HSE06 hybrid DFT predicts that a neutral Co-on-Ti antisite (site 1 of 3) in Ti5Co6Ni [C2/m, monoclinic] (24-atom cell, from the pure elements) (remark: doubtful: it includes the strain energy of another functional's geometry) has a formation energy of -5.8 eV. DFT-LDA predicts that a TiW3(010) slab [Immm, orthorhombic] (6.6 Å film) (remark: doubtful: it includes the strain energy of another functional's geometry) has a surface energy of 3.4 J/m2. HSE06 hybrid DFT gives a neutral H vacancy in CsAsH [C2/m] (54-atom cell) a net spin moment of the cell of 1 μB and a largest spin moment on one atom of 0.238 μB. DFT (PBEsol) predicts that the (100) surface of BaSrRu2O6 [I-42m] (11.1 Å film) (remark: doubtful) has a work function of 4.5 eV. PET-OMat-S (machine-learned potential) gives a Ni-on-Mg substitution (11-fold site) in β′-Mg9Si5 (1 in 18) a substitution energy of 0.5 eV. DFT-LDA gives SrMgZnGe2 [I-4m2, tetragonal] a density of states within about 0.2 eV of the Fermi level of 0.338 states/eV per atom. PET-MAD-S 1.6 (machine-learned potential) gives PtCu8 [I4/mmm, tetragonal] (remark: without LO-TO splitting) a highest zone-center phonon of 229 cm-1. HSE06 hybrid DFT gives FePd8 [I4/mmm, tetragonal] a density of states within about 0.2 eV of the Fermi level of 0.518 states/eV per atom, a spin polarisation near the Fermi level of -63.52 % and a largest spin moment on one atom of 3.865 μB. HSEsol gives Ta2MoN3 [P-62m, hexagonal] a density of states within about 0.2 eV of the Fermi level of 0.529 states/eV per atom. HISS gives RbCrSe2 [R-3m, rhombohedral] a largest spin moment on one atom of 3.266 μB. HISS+SOC gives a Li2BaGeO4(100) slab [I-42m, tetragonal] (5.4 Å film) (remark: doubtful: it includes the strain energy of another functional's geometry) a surface energy of 0.8 J/m2. HSE06 hybrid DFT predicts that PdCu8 [I4/mmm, tetragonal] has a density of states within about 0.2 eV of the Fermi level of 0.217 states/eV per atom. DD-r2SCANH predicts that Cs2K2HgAs2 [R-3m, rhombohedral] has a calculated widest gap near the Fermi level of 1.841 eV and a calculated gap between filled and empty levels of 1.841 eV. HSE06 hybrid DFT predicts that an Ag-on-Cu substitution in SrCu4As2 [P42/mnm, tetragonal] (1 in 16) has a density of states within about 0.4 eV of the Fermi level of 0.140 states/eV per atom. HSE06 hybrid DFT gives Al3BN2P2 [P3m1] a density of states within about 0.4 eV of the Fermi level of 0.022 states/eV per atom. HSE06 hybrid DFT gives a Hf-on-Lu substitution in La2YLuO6 [P21/c, monoclinic] (1 in 4) (remark: doubtful: the k-mesh, or the interpolation on it, may be too coarse) a calculated widest gap near the Fermi level of 5.701 eV. DFT (PBEsol) gives a LaPt4Zn2Al(10-10) slab [R-3m, rhombohedral] (3.7 Å film) a surface energy of 1.4 J/m2. r2SCAN+rVV10 gives MoPt2Se4STe [P1, triclinic] a mean distance from S to its 3 nearest neighbours of 2.388 Å. N12-SX gives a Ta-on-vanadium substitution (9-fold site) in SrV3O7 [Pmmn, orthorhombic] (1 in 12) a calculated widest gap near the Fermi level of 2.670 eV, a calculated gap between filled and empty levels of 0.874 eV, a net spin moment of the cell of 12 μB and a largest spin moment on one atom of 1.058 μB. PET-MAD-S 1.6 (machine-learned potential) gives SrMg2Pt [R3m] a shear modulus (Hill average) of 18.98 GPa, a Young's modulus (Hill average) of 49.37 GPa, an elastic constant C11 of 80.98 GPa, an elastic constant C12 of 40.65 GPa, an elastic constant C13 of 21.73 GPa and an elastic constant C33 of 55.04 GPa. AM05 predicts that a P-on-Te substitution in Cs2PbTe2 [C2/c, monoclinic] (1 in 12) has a net spin moment of the cell of 0.997 μB and a largest spin moment on one atom of 0.289 μB. r2SCAN meta-GGA gives Mn substituting for In in wolframite-type InVO4 [P2/c] (1 in 4) a net spin moment of the cell of 4 μB and a largest spin moment on one atom of 3.414 μB. r2SCAN meta-GGA predicts that an ordered Mg0.4Zn0.6Te(100) slab [I-4m2, tetragonal] (8.8 Å film) has a surface energy of 0.3 J/m2. DFT (PBEsol) gives CePdSb [P63/mmc, hexagonal] a lowest optical phonon at the zone centre (negative if imaginary) of -58.28 cm⁻¹. HSE06 hybrid DFT predicts that a neutral In vacancy (next to 4 In and 8 Sc) in Sc2HfIn3 [P4/mmm] (24-atom cell, from the pure elements) (remark: doubtful: it includes the strain energy of another functional's geometry) has a formation energy of 2.3 eV. HSE06 hybrid DFT gives a (10-10)-oriented slab of V2W (about 11 Å thick ({211} on the underlying cubic axes), with Cr for the outermost V) a density of states within about 0.2 eV of the Fermi level of 0.781 states/eV per atom. HSE06 hybrid DFT predicts that RbCdBiBr2Cl4 [C2, monoclinic] has a calculated band gap of 4.7 eV. HSE06 hybrid DFT predicts that the (11-20) surface of SrPtO3 [R-3] (11.1 Å film) has an electron affinity of 3.4 eV. DFT-LDA predicts that GeSi2 [I41/amd, tetragonal] has a calculated band gap of 0.4 eV. r2SCAN+D3(BJ) predicts that a neutral Ti vacancy in ordered Zr0.5Ti0.5Te2 [P2/m, monoclinic] (48-atom cell, from the pure elements) has a formation energy of 4.1 eV. r2SCAN meta-GGA predicts that a C-on-N substitution (site 2 of 2) in Hf4CrN3 [P63/mmc, hexagonal] (16.7% C) has a density of states within about 0.4 eV of the Fermi level of 0.334 states/eV per atom, a spin polarisation near the Fermi level of 27.91 % and a largest spin moment on one atom of 2.973 μB. r2SCAN meta-GGA predicts that Cd2Pb3Sn3S8 [Pmm2] has an energy of mixing from Pb5Sn3S8 and Cd5Sn3S8 in the Pmm2 structure of 18.33 meV/atom.